Computed values

NaAlS2 (I-4m2) | DFT-HSE06 | cell volume per atom 20 Å^3/atom
F6MoPb (#148) | DFT-PBEsol (remark: without LO-TO splitting) | top zone-centre optical mode 600 cm-1
BiCaNa (#216) | DFT-PBEsol | C44 15.46 GPa | VRH Poisson's ratio 0.252 | speed of sound (longitudinal, polycrystalline) 3.259 km/s | v_t (polycrystal) 1.876 km/s | Debye temperature (elastic) 191.1 K
GeMo2SiTi2 (#99) | MACE-MPA-0 (machine-learned potential) | wavenumber of the lowest-lying optical phonon at the Brillouin zone centre (negative if imaginary) 115.5 cm-1
YSi (P21/m) | DFT-PBEsol (remark: doubtful: it relaxed to a cell whose proportions differ from the given one's by over 8%) | cell volume per atom 21 Å^3/atom
Nb3Se (#223) | DFT-r2SCAN | calculated bandgap 0.0 eV
In3S2Se2 (#12), -3% biaxial strain parallel to (001) | DFT (LDA) | calculated bandgap 0.0 eV
AlCaGaSe4 (#40) | MACE-MPA-0 (machine-learned potential) | ΔH_f -1.1 eV/atom
S2Se2WZr (#156), +0.8% biaxial strain parallel to (0001) | rVV10 | N(E) within ~0.2 eV of E_F 0.330 states/eV per atom | total energy per atom referenced to zero strain 1.705 meV per atom | direction-averaged in-plane stress σ_ip (positive for tension) 1.501 GPa
CdMg2O3 (P-3m1) | DFT (LDA) | cell volume per atom 10 Å^3/atom
CPbSi4 (#44), -3.6% [010] uniaxial strain, lateral dimensions fixed | DFT-HSE06 | calculated bandgap 0.0 eV
AlAuZr (#187) | MACE-MPA-0 (machine-learned potential) (remark: without LO-TO splitting) | top zone-centre optical mode 299 cm-1
InAl4P3As2 (R3m), at 1.5 GPa | DFT-PBEsol (remark: without LO-TO splitting) | top zone-centre optical mode 463 cm-1
GePb5C2 (Pmm2) | DFT-r2SCAN | wavenumber of the lowest-lying optical phonon at the Brillouin zone centre (negative if imaginary) 14.90 cm-1
Cs3FH2 (#71), -0.75% biaxial strain parallel to (001) | PBEsol+D3(BJ) | cell volume per atom 27 Å^3/atom
FrInTe2 (#194), in the FrLuTe2 lattice | rVV10 | calculated smallest direct gap 0.338 eV
CSiTi2 MAX phase, +1% biaxial strain parallel to (0001) | DFT-HSE06 (remark: without LO-TO splitting) | top zone-centre optical mode 644 cm-1
Hf2Se3Te3Zr (#157) | r2SCAN+D3(BJ) | ΔH_f -1.3 eV/atom
BiNY2 (#129) | MACE-MPA-0 (machine-learned potential) | C44 22.03 GPa | VRH Poisson's ratio 0.317
B4 magnesium selenide, +2.25% [1-100] uniaxial strain, lateral dimensions fixed | ωB97X | calculated bandgap 7.8 eV [measured: unstrained MgSe (zinc blende, F-43m): band gap 4.05 eV (300 K)]
Ti3C2Ge (P63/mmc) | r2SCAN+rVV10 | cell volume per atom 12 Å^3/atom
Nb3Rh (Pm-3n) | DFT-PBEsol | VRH Poisson's ratio 0.315 | speed of sound (longitudinal, polycrystalline) 6.007 km/s | v_t (polycrystal) 3.121 km/s | Debye temperature (elastic) 407.3 K
Co2Mg2O5Zn (#44) | MACE-MPA-0 (machine-learned potential) (remark: without LO-TO splitting) | top zone-centre optical mode 520 cm-1
NO2ScZn2 (#36), in the Zn2GaNO2 lattice | PBE0 (remark: without LO-TO splitting) | top zone-centre optical mode 677 cm-1